We ran LDA on a gallium-for-silicon substitution (Ga_Si) in La2Si3O9 (P63/m, hexagonal) (1 of 6 replaced) and found that its a-axis lattice constant is 6.659 Å, its lattice parameter c is 10.11 Å, its avg. dopant–NN distance (4 neighbors) is 1.828 Å and its change in cell volume per atom is 0.160 %.
We ran LDA on a two-dimensional crystal of GeSb2Te4 (R3m, rhombohedral) (thickness 1 layer) and found that its cleavage energy Ecl is 0.34 J m⁻².
When the Hg2SeTe(110) surface (Pmc21, orthorhombic) (t_film = 7.8 Å) is calculated with PBEsol, the EA is 4.46 eV.
When a two-dimensional crystal of Bi2Br3I3 is calculated with LDA (remark: doubtful), the ionization potential is 6.97 eV.
We ran r2SCAN on a (110)-oriented slab of Pt2CdZn (~8 Å thick, outermost Cd replaced by In) and found that its average DOS within approximately ±0.2 eV of the Fermi level is 0.456 states/eV per atom.
We ran PBE+D3(BJ) on the BaCdSbF(100) surface (P4/nmm, tetragonal) (t_film = 7.0 Å) (remark: doubtful: it includes the strain energy of another functional's geometry) and found that its γ_surf is 0.78 J m⁻².
We ran PBE on CrTaO4 (Cmmm, orthorhombic) and found that its Debye temperature (elastic) is 553.0 K.
We ran PBE on hexagonal MnNiGe (P63/mmc, hexagonal) and found that its magnetic moment per atom is 0.96 μB per atom.
We ran PBE+D3(BJ) on a two-dimensional crystal of Bi2Sb2SeTe5 (C2/m, monoclinic) (2 layers thick) and found that its cleavage energy Ecl is 0.46 J m⁻².
When CoCuO4 (Cmmm, orthorhombic) is calculated with MACE-MPA-0 (machine-learned potential), the volume per atom is 9.5 Å³ per atom.
When CaMgSe2 (P4/mmm, tetragonal) is calculated with LDA, the bulk modulus K is 62 GPa.
We ran HSE06 on OsRuAl4 (C2/m, monoclinic) and found that its theoretical min. direct gap is 1.168 eV.
We ran r2SCAN+rVV10 on the (100) surface of WMo3N2 (Imm2) (4.2 Å film) (remark: doubtful) and found that its average DOS within approximately ±0.2 eV of the Fermi level is 0.780 states/eV per atom.
We ran PBEsol on BaSrNb2O6 (Fm-3m, cubic) and found that its a-axis lattice constant is 8.102 Å.
When MgZn2CdO4 (Pm, monoclinic) is calculated with PBEsol, the formation energy is -1.63 eV/atom.
We ran PBEsol on LiMnPO4 (I-4) and found that its magnetic moment per atom is 0.71 μB per atom.